Sc2CSe (space group No. 160), neutral carbon monovacancy, cell size N_atoms = 28
functional: PW91
net spin moment of the cell: 2 μB
largest spin moment on one atom: 0.505 μB

CoIrGe2 (space group No. 4)
functional: MACE-MPA-0 (machine-learned potential)
bulk modulus: 123 GPa

WNbSSe3 (space group No. 156), neutral selenium on the sulfur site, 24-atom cell, chemical potentials of the pure elements
functional: PBE
remark: doubtful: it includes the strain energy of another functional's geometry
formation energy: 0.50 eV

ZnCl2 (space group Pna21)
functional: r2SCAN
hole mass (harmonic mean over directions): 1.402 m_e

metallic silver (space group No. 12), neutral monovacancy (site 2 of 2), cell size N_atoms = 27
functional: r2SCAN
density of states within about 0.4 eV of the Fermi level: 0.248 states/eV per atom

AlIn5N6 (space group No. 156), carbon dopant on a nitrogen site (site 1 of 6), sublattice concentration 1/18
functional: PBE
substitution energy: 2.89 eV

marcasite ruthenium diphosphide
functional: PBEsol0
theoretical widest gap near the Fermi level: 1.787 eV
theoretical gap between filled and empty levels: 1.787 eV
measured: optical gap = 0.8 eV (single crystal, 298 K, contains 0.85 wt% Sn from flux, optical absorption edge)

gallium monoselenide, neutral selenium monovacancy in a sheet, cell size N_atoms = 36
functional: revPBE+D3(BJ)
ionization energy: 5.20 eV

Hf2CN (space group No. 164), zirconium dopant on a hafnium site, sublattice concentration 1/18
functional: PBEsol
substitution energy: 0.02 eV

scandium orthoniobate (space group No. 88), (001) face, thickness t = 8.0 Å
functional: r2SCAN
ionization energy: 7.91 eV

B1 zinc monoxide, (110) face, thickness t = 9.1 Å
functional: PBE
electron affinity: 5.10 eV
measured: ZnO (P63mc): electron affinity = 4.17 eV (conduction band minimum relative to vacuum)

VTi2HfO8 (space group No. 3)
functional: PBEsol
density: 5.324 g/cm³
mean distance to the nearest neighbour: 1.920 Å
lattice constant a: 5.376 Å
lattice constant b: 5.388 Å
lattice constant c: 5.567 Å
β of the conventional cell: 118.8 °

carborundum (space group No. 40), (100) face, thickness t = 4.3 Å
functional: optB86b-vdW
density of states within about 0.2 eV of the Fermi level: 0.231 states/eV per atom

BiSbS3 (space group No. 8), nanosheet, 1-layer
functional: PET-MAD-S 1.6+D3(BJ) (machine-learned potential)
cleavage energy: 0.34 J/m2

Co3Mn (space group No. 221), (111) face, thickness t = 7.9 Å
functional: vdW-DF-C09
remark: doubtful
density of states within about 0.2 eV of the Fermi level: 1.817 states/eV per atom

GeSiO4 (space group No. 20), neutral oxygen monovacancy (site 1 of 2), cell size N_atoms = 24
functional: vdW-DF-cx
theoretical widest gap near the Fermi level: 4.225 eV
theoretical gap between filled and empty levels: 4.225 eV